HSE06 on r2SCAN geometries run on low-density amorphous structure of InGaZnO4 at 4.75 grams per cubic centimetre, O atom (bonded to 2 In and 2 Zn; 3.95 Å from the defect) at an O vacancy (charge 0; the missing O was bonded to 2 Ga and 1 Zn; nearest metals Ga at 2.1 Å, Ga at 2.4 Å, Zn at 2.6 Å, In at 3.6 Å and In at 3.6 Å) (remark: such values missed their lab check; a learned potential made the glass) finished: quadrupole coupling C_Q of ¹⁷O = 2.16 MHz
PBEsol ΔSCF on r2SCAN geometries run on zinc blende GaAs in F-43m, cubic, point defect V_As, charge +1, atom: Ga with 3 As at 2.40 Å, 2.9 Å from the defect (remark: such values missed their lab check, which had only other elements; one k-point can split like atoms by about 0.3 eV) finished: core-level Ga 2p binding-energy shift (relative to the perfect crystal) = 0.62 eV
HSE06 on r2SCAN geometries run on amorphous indium-zinc oxide (1:1 In:Zn), O atom (bonded to 3 In and 1 Zn; 3.42 Å from the defect) at an O vacancy holding one H (charge -1; as H on metal; the missing O was bonded to 3 In and 1 Zn; nearest metals In at 1.7 Å, In at 2.3 Å, In at 2.5 Å, In at 2.5 Å and Zn at 3.5 Å) (remark: such values missed their lab check; a learned potential made the glass; it may ionize in a larger cell; metals trap two of the electrons, and in HSE06 such forms are almost never as stable as charge +1) finished: quadrupole coupling C_Q of ¹⁷O = -1.47 MHz
r2SCAN+rVV10 run on vacancy-compensated Mg-doped ZrO2 (monoclinic, P21/c) with 3.12% Mg on cation sites and 1.56% vacancies on O sites, coherent with the (111) plane of the polar phase at +3% biaxial strain, in its own most stable orientation, one SQS supercell (Zr31MgO63) finished: volume per cation site = 34.37 Å³, mean in-plane stress (positive if tensile) = 0.5 GPa
HSE06-D3(BJ)//r2SCAN+rVV10 run on amorphous Si2N2O with surface coverages of 1.7 nm⁻² for NH2, 3.4 nm⁻² for OH and 3.4 nm⁻² for NH, reaction N-H* + SiCl4 → N-SiCl3* + HCl, simulation cell cross-section 1.18 nm² (remark: not checked against measurements; its edge-sharing tetrahedra may be unusually reactive; one patch of a glass that a learned potential made; the slab has a lower form) finished: reaction energy (from the separated reactants to the separated products) = -0.23 eV
DFT-r2SCAN run on amorphous In2O3, O atom (bonded to 4 In; 3.23 Å from the defect) at interstitial H (charge -1; as H on metal; nearest metals In at 1.7 Å, In at 2.0 Å, In at 3.0 Å, In at 3.1 Å and In at 3.1 Å) (remark: such values missed their lab check; a learned potential made the glass; usually not the lowest form at this charge; includes a lasting rearrangement of the glass) finished: quadrupole coupling C_Q of ¹⁷O = 1.90 MHz, field-gradient asymmetry η = 0.62
DFT (LDA) run on La-doped wurtzite AlN with La on 25% of cation sites, confined to alternate (0001) planes, relaxed lattice, Al36La12N48 simulation cell finished: static permittivity perpendicular to c (at fixed strain) = 14.17, static permittivity along c (at fixed strain) = 13.21
a collision-limit estimate on r2SCAN-D4//PBE0-D3(BJ) run on gas-phase reaction CrO2Et2 → CrO2Et + Et (remark: not checked against measurements) finished: log10 of an upper bound on the high-pressure rate constant in s⁻¹ (200 °C) = -1.2, log10 of an upper bound on the high-pressure rate constant in s⁻¹ (300 °C) = 2.5, log10 of an upper bound on the high-pressure rate constant in s⁻¹ (400 °C) = 5.1
RPBE//rev-vdW-DF2 run on Si(CH3)3(a) → Si(CH3)2(a) + CH3(a), θ-CuAl2(001), Al termination finished: activation barrier from the adsorbed reactant = 1.08 eV
one-shot HSE06 on r2SCAN+rVV10 orbitals and geometries run on a free-standing (001) film of 6 cation layers cut from anatase (I41/amd) TiO2, 2×2 cell, with 1 × (O replaced by 2 Cl) on each face per 57 Å² cell (remark: not checked against measurements; one-shot gaps come out too wide in this compound; the k-mesh can miss a band edge) finished: electron affinity (from the bulk band edge, mean of both faces) = 5.19 eV
DFT-PBEsol run on NiSi2, (112) surface, CaF2 type, unreconstructed, vicinal of (111), intact Si-Ni-Si terrace layer, 3rd lowest-energy edge (PBEsol, midpoint μ), min. CN = 4 at Ni, ΔN_Si = −1 per period vs. bulk + terraces (remark: not checked against measurements) finished: surface energy (chemical potentials midway between the pure elements' limits) = 1.62 J/m2
CCSD(T)//ωB97X-D3(BJ) run on reaction PHF2(g) + e⁻ → PF2(g) + H⁻(g) (remark: not checked against measurements) finished: thermochemical threshold energy at 0 K = 2.46 eV
r2SCAN ΔSCF on r2SCAN+rVV10 geometries run on bare cubic TaN(100), distorted, surface Ta atom (bonded to 5 N, and to Si of the adsorbate; 0.6 Å below the adsorbate-free surface's top heavy atom) beside reacted SiH2Cl2 (split into ClH2Si (on Ta) and Cl (on Ta)), coverage 0.65 per nm² (remark: its lab check passed, but had no case like this; the thin slab distorts; the surface is metastable, as it has a lower form; the slab is probably too thin, so it may be 0.4 eV off; its calibration, in a metal, may not carry over; other products may be lower) finished: core-level Ta 4f7/2 binding energy (from the Fermi level, calibrated to one measured line) = 23.59 eV
r2SCAN-D4/SMD//B3LYP-D4 run on the aqueous cleavage of the Si-N bond of Si(CH3)(OH)2-NHSiH3 (a cluster model of SiCN) by water (helped by H3PO4), 3 further explicit waters, etchant at 1 mol/L, associative path (remark: this method missed its lab check; the change with temperature is unreliable; ωB97M-V's Si-N barriers are far below those from measured etch rates) finished: log10 of the Eyring rate per bond in s⁻¹ (80 °C, 1 mol/L of etchant) = 5.1, log10 of the Eyring rate per bond in s⁻¹ (160 °C, 1 mol/L of etchant) = 4.4
PBEsol ΔSCF on r2SCAN+rVV10 geometries run on β-Si3N4 (0001) with surface densities of 6.0 nm⁻² for NH2 and 6.0 nm⁻² for NH, surface N atom (bonded to 2 H and Si, and to B of the adsorbate; donating an H bond to N; level with the adsorbate-free surface's top heavy atom) beside intact adsorbed BH3, adsorbed at an areal density of 0.67/nm² (remark: its lab check passed, but had no case like this) finished: core-level N 1s binding energy (from the vacuum level of the adsorbate-free surface, calibrated to one measured line) = 403.31 eV, core-level N 1s binding-energy shift (relative to the substrate's own line) = 2.76 eV
scalar-relativistic ωB97M-V run on isolated Li⁰–K⁰ atom pair, lowest-energy electronic solution found, classical scattering integral over the repulsive part of the pair potential, energy as ECM (remark: not checked against measurements) finished: momentum-transfer cross section (at 100 eV) = 1.74 Å², momentum-transfer cross section (at 300 eV) = 0.760 Å², momentum-transfer cross section (at 1000 eV) = 0.283 Å², momentum-transfer cross section (at 3000 eV) = 0.0920 Å²